| compound | space group | method | bulk modulus B_0 [GPa] |
|---|---|---|---|
| PdIn₂SnBi | #156 | optB88-vdW | 46 |